DFT results

N<sub>2</sub>H<sub>4</sub>(ads) → 2 NH<sub>2</sub>(ads) on Mo(321) with 10.8 preadsorbed F atoms per nm², 1.11 nm² cell / r2SCAN+rVV10//rev-vdW-DF2 (remark: the same calculation in rev-vdW-DF2 missed its lab check on clean surfaces' barriers; any barrier to entering the layer is left out) / energy of the transition state relative to the gas-phase reactant -0.60 eV